Simulation summary

compound; case; method; remark; substitutional energy [eV]
chalcopyrite CuInTe2; Cd substitutional on In, 1 in 8; r2SCAN+SOC; doubtful: it includes the strain energy of another functional's geometry; 0.05